| formula | space group | system | functional | remark | result |
|---|---|---|---|---|---|
| MgCdHf2O6 | R3 | +3.38% shear strain between [0001] and [11-20] | PBE | - | strain-induced change in total energy 1.953 meV per atom; shear stress σ_s 1.441 GPa |
| Be2Zn2STe3 | Cm | under biaxial strain of +3% in the (001) plane | AM05 | - | strain-induced change in total energy 12.13 meV per atom; average of the two in-plane principal stresses (tension taken as positive) 2.742 GPa |
| Pb3SnRu2O9 | P4/mmm | under biaxial strain of +2% in the (100) plane | PET-OMat-S (machine-learned potential) | - | strain-induced change in total energy 7.905 meV per atom; average of the two in-plane principal stresses (tension taken as positive) 4.563 GPa |
| ordered Ga0.5Al1.5O3 | R-3 | +3% strain along the [0001] axis, no transverse cell relaxation | PBEsol | - | strain-induced change in total energy 7.564 meV per atom; applied uniaxial stress (σ > 0 for tension) 8.795 GPa |
| rock salt lead monoselenide | Fm-3m | under biaxial strain of -1% in the (111) plane | PET-OMAD-S (machine-learned potential) | - | strain-induced change in total energy 0.782 meV per atom; average of the two in-plane principal stresses (tension taken as positive) -0.455 GPa |
| GaB4N3P2 | R3m | +3% biaxial strain in the (0001) plane, other dimensions held | PBEsol | - | strain-induced change in total energy 24.09 meV per atom; average of the two in-plane principal stresses (tension taken as positive) 13.22 GPa |
| Re2VS4Se2 | - | sheet, +1% biaxial strain in its plane | PET-OMAD-S (machine-learned potential) | - | strain-induced change in total energy 2.160 meV per atom; avg. in-plane σ_2D (tension > 0) 1.177 N/m |
| rock salt zinc monoxide | - | under biaxial strain of -0.5% in the (001) plane | PET-MAD-S 1.6+D3(BJ) (machine-learned potential) | - | strain-induced change in total energy 0.388 meV per atom; average of the two in-plane principal stresses (tension taken as positive) -1.316 GPa |
| TiMo2SnS8 | C2/m | +2.25% strain along the [100] axis, no transverse cell relaxation | MACE-MPA-0 (machine-learned potential) | - | strain-induced change in total energy 2.738 meV per atom; applied uniaxial stress (σ > 0 for tension) 1.856 GPa |
| 2H-aluminum monophosphide | - | shear strain of +3.38% between the [11-20] and [0001] directions | AM05 | - | strain-induced change in total energy 2.678 meV per atom; shear stress σ_s 1.234 GPa |
| boron nitride (BN) | - | nanosheet, +2.4% equibiaxial in-plane strain | PW91 | - | strain-induced change in total energy 32.63 meV per atom; avg. in-plane σ_2D (tension > 0) 7.595 N/m |
| YBaCuFeO5 | P4mm | +1.5% [001] uniaxial strain | MACE-MPA-0 (machine-learned potential) | doubtful: it relaxed to a cell whose proportions differ from the given one's by over 8% | strain-induced change in total energy 0.802 meV per atom; applied uniaxial stress (σ > 0 for tension) 1.262 GPa |
| CaPb2Zr3O9 | P4mm | under biaxial strain of -1.5% in the (001) plane | PBEsol | - | strain-induced change in total energy 3.841 meV per atom; average of the two in-plane principal stresses (tension taken as positive) -2.708 GPa |
| LaYNb2O8 | C2 | +2.25% shear strain between [100] and [010] | MACE-MPA-0 (machine-learned potential) | - | strain-induced change in total energy 0.768 meV per atom; shear stress σ_s 0.806 GPa |
| Yb2SO | P4/mmm | +2% biaxial strain parallel to (001), zero out-of-plane strain | PBE | 4f levels left out | strain-induced change in total energy 8.790 meV per atom; average of the two in-plane principal stresses (tension taken as positive) 3.680 GPa |
| ZrSnS4 | - | nanosheet, uniaxially strained in-plane by +0.8%, normal to a shortest lattice vector | rev-vdW-DF2 | - | strain-induced change in total energy 0.428 meV per atom; σ_2D (uniaxial, tensile positive) 0.428 N/m |
| MgCdSn2O6 | R3 | +2% strain along the [1-100] axis, no transverse cell relaxation | MACE-MPA-0 (machine-learned potential) | - | strain-induced change in total energy 3.903 meV per atom; applied uniaxial stress (σ > 0 for tension) 4.920 GPa |
| InGaAsSb | Pmm2 | -1.5% [010] uniaxial strain | PBEsol | - | strain-induced change in total energy 1.640 meV per atom; applied uniaxial stress (σ > 0 for tension) -1.211 GPa |
| cadmium diiodide (CdI2) | - | nanosheet, -3% equibiaxial in-plane strain | PBEsol+D3 | - | strain-induced change in total energy 13.40 meV per atom; avg. in-plane σ_2D (tension > 0) -1.524 N/m |
| Ge5Si9 | R3m | under biaxial strain of +3% in the (10-10) plane | PBE | - | strain-induced change in total energy 20.41 meV per atom; average of the two in-plane principal stresses (tension taken as positive) 4.829 GPa |
| TiTaN2 | P3m1 | +2.4% biaxial strain parallel to (0001), zero out-of-plane strain | PET-MAD-S 1.6 (machine-learned potential) | - | strain-induced change in total energy 19.27 meV per atom; average of the two in-plane principal stresses (tension taken as positive) 9.833 GPa |
| Pb4Zr2Sb2O13 | Imm2 | -3.6% [100] uniaxial strain | PET-OMat-S (machine-learned potential) | - | strain-induced change in total energy 11.44 meV per atom; applied uniaxial stress (σ > 0 for tension) -6.996 GPa |
| zinc blende gallium monoarsenide | F-43m | +3% [110] uniaxial strain | GFN1-xTB (tight binding) | - | strain-induced change in total energy 4.764 meV per atom; applied uniaxial stress (σ > 0 for tension) 2.088 GPa |
| delta2-molybdenum mononitride | - | +1.5% [0001] uniaxial strain | SevenNet-l3i5 (machine-learned potential) | - | strain-induced change in total energy 3.844 meV per atom; applied uniaxial stress (σ > 0 for tension) 8.130 GPa |